- TaLaBa2O6 in R-3, +2.4% isotropic strain within the (10-10) plane: PBEsol volume per atom 16 Å3/atom
- Sn2AgMgSr in I-4m2: PBEsol volume per atom 26 Å3/atom